First-principles data

Calculations on one He atom in amorphous SnO2 (at one cell's lowest site, centred 2.41 Å from the nearest atom of the undisturbed glass, closest contact He to O 2.47 Å) with rev-vdW-DF2 on r²SCAN+rVV10 geometries (remark: not checked against measurements; a learned potential made the glass) yield a dissolution energy (referenced to the free gas, negative if favorable) of 0.15 eV.

Calculations on diffusion of the pair of substitutional Mg and a vacancy on Al sites along the (211) twin boundary in θ-CuAl2 with RPBE (remark: not checked against measurements) yield a segregation energy of the defect from the CuAl₂ lattice interior (negative = trapped at the boundary) of -0.43 eV.